Computed values

| crystal | space group | method | remark | heat of formation [eV atom⁻¹] | lab value |
|---|---|---|---|---|---|
| rhombohedral intermetallic BaPdAg₂ | No. 166 | hybrid DFT (HSE06) | - | -0.31 | - |
| rhombohedral ordered Sn₀.₆Ge₀.₂Si₀.₂ | No. 160 | r²SCAN+rVV10 | doubtful: it includes the strain energy of another functional's geometry | 0.10 | - |
| tetragonal intermetallic HfIr | No. 123 | SevenNet-l3i5 (machine-learned potential) | - | -0.90 | HfIr (phase not stated): formation enthalpy = -196.1 kJ/mol (crystal structure not reported) |
| rhombohedral CuSiAsTe | No. 160 | DFT (LDA) | - | 0.02 | - |